Q: What does r2SCAN molecular dynamics give for a PKA on the O sublattice of cubic magnesium oxide (MgO) (space group Fm-3m, cubic) (E_PKA = 42.8 eV, single run, coordination 6 Mg, 184-atom box, 0 K, recoil angle ≈3° to [211] and 33° to a PKA-to-neighbor bond vector, impact parameter b = 1.1 Å for Mg 1.8 Å ahead)?
A: The recoil atom kinetic energy after 28.1 fs is 4.05 eV, the recoil atom kinetic energy after 41.12 fs is 2.55 eV, the recoil atom kinetic energy after 62.35 fs is 0.19 eV, the recoil atom kinetic energy after 93.64 fs is 0.33 eV, the recoil atom kinetic energy after 139.12 fs is 0.39 eV and the recoil atom kinetic energy after 209.64 fs is 0.16 eV.